Computed values

We ran HSE06+D3(BJ) + transition-state theory with a kT/h prefactor on an intact Hf-O bond near the interface of amorphous HfO$_{2}$ on single-layer MoS$_{2}$ (1.6 Å into the amorphous HfO2 from interface 1, total charge 0, reaction: Hf-O + H2 → Hf-H + H-O) (remark: one path at one site in one model; not checked against measurements) and found that its log10 of the zero-point-corrected forward rate per second (at 125 °C) is 7.3, its log10 of the zero-point-corrected forward rate per second (at 400 °C) is 9.9, its log10 of the zero-point-corrected reverse rate per second (at 125 °C) is 10.9 and its log10 of the zero-point-corrected reverse rate per second (at 400 °C) is 12.0. We ran r2SCAN+rVV10 + transition-state theory with a kT/h prefactor on intact La–O bond near the amorphous La$_{2}$O$_{3}$/amorphous HfO$_{2}$ interface (0.9 Å into the amorphous HfO2 from interface 1, total charge 0, reaction: La-O + H2 → La-H + H-O) (remark: one path at one site in one model; the H2 is bound to the site; not checked against measurements) and found that its log10 of the zero-point-corrected forward rate per second (at 125 °C) is 7.5, its log10 of the zero-point-corrected forward rate per second (at 400 °C) is 9.9, its log10 of the zero-point-corrected reverse rate per second (at 125 °C) is 10.2 and its log10 of the zero-point-corrected reverse rate per second (at 400 °C) is 11.5. We ran HISS + transition-state theory with a kT/h prefactor on an O vacancy near the interface of HfO2/SiO2 on Si0.5Ge0.5(001) strained to Si (0.7 Å into the amorphous SiO2 from interface 1, the upper (001) face of Si0.5Ge0.5 against SiO2, total charge 0, reaction: Si-Si + H2O → Si-OH + H-Si) (remark: one path at one site in one model; not checked against measurements) and found that its log10 of the zero-point-corrected forward rate per second (at 125 °C) is 2.5, its log10 of the zero-point-corrected forward rate per second (at 400 °C) is 7.0, its log10 of the zero-point-corrected reverse rate per second (at 125 °C) is -16.3 and its log10 of the zero-point-corrected reverse rate per second (at 400 °C) is -4.1. When a regular Si-O bond near the interface of SiO2 on the polar faces of 4H-SiC (1.7 Å into the amorphous SiO2 from interface 1, the Si face, (0001), of 4H-SiC against SiO2, total charge 0, reaction: among the atoms of Si-O + HF, a step that breaks F-H and forms Si-F and O-H) is calculated with HSE06 + transition-state theory with a kT/h prefactor (remark: one path at one site in one model; a more direct path may be much lower; not checked against measurements), the log10 of the zero-point-corrected forward rate per second (at 125 °C) is -0.2 and the log10 of the zero-point-corrected forward rate per second (at 400 °C) is 5.4. We ran r2SCAN+rVV10 + transition-state theory with a kT/h prefactor on a N3≡Si• dangling bond near the Si$_{3}$N$_{4}$/Al$_{0.25}$Ga$_{0.75}$N polar-face interfaces (1.0 Å into the amorphous Si3N4 from interface 2, the N face, (000-1), of Al0.25Ga0.75N against Si3N4, total charge 0, reaction: Si-H + H2O → Si-OH + H2) (remark: one path at one site in one model; not checked against measurements) and found that its log10 of the zero-point-corrected forward rate per second (at 125 °C) is -6.7, its log10 of the zero-point-corrected forward rate per second (at 400 °C) is 1.5, its log10 of the zero-point-corrected reverse rate per second (at 125 °C) is -4.8 and its log10 of the zero-point-corrected reverse rate per second (at 400 °C) is 2.7. We ran HSE06 + transition-state theory with a kT/h prefactor on a Ge-centred dangling bond with Si₂Ge back-bonds near the SiO$_{2}$/Si$_{0.75}$Ge$_{0.25}$(001) interface with Si$_{0.75}$Ge$_{0.25}$ at its own relaxed lattice constant (0.9 Å into the Si0.75Ge0.25 from interface 1, total charge 0, reaction: Ge• + HF → Ge-F + H) (remark: one path at one site in one model; the released atom ends up bonded, not free; not checked against measurements) and found that its log10 of the zero-point-corrected forward rate per second (at 125 °C) is -2.0 and its log10 of the zero-point-corrected forward rate per second (at 400 °C) is 4.3. When a germanium dangling bond back-bonded to three germanium atoms near the interface of Al$_{2}$O$_{3}$ with Ge(001) (0.6 Å into the Ge from interface 2, the lower (001) face of Ge against Al2O3, total charge 0, reaction: Ge-H → bare Ge + H in a nearby bond) is calculated with HISS + transition-state theory with a kT/h prefactor (remark: one path at one site in one model; not checked against measurements), the log10 of the zero-point-corrected forward rate per second (at 125 °C) is -16.1, the log10 of the zero-point-corrected forward rate per second (at 400 °C) is -4.0, the log10 of the zero-point-corrected reverse rate per second (at 125 °C) is 2.7 and the log10 of the zero-point-corrected reverse rate per second (at 400 °C) is 7.1. When a regular Hf–O bond near the HfSiO$_{4}$/Si(001) interface (1.4 Å into the amorphous HfSiO4 from interface 1, the upper (001) face of Si against HfSiO4, total charge 0, reaction: Hf-O + H2 → Hf-H + H-O) is calculated with HISS + transition-state theory with a kT/h prefactor (remark: one path at one site in one model; not checked against measurements), the log10 of the zero-point-corrected forward rate per second (at 125 °C) is -19.8, the log10 of the zero-point-corrected forward rate per second (at 400 °C) is -6.2, the log10 of the zero-point-corrected reverse rate per second (at 125 °C) is 10.5 and the log10 of the zero-point-corrected reverse rate per second (at 400 °C) is 11.7.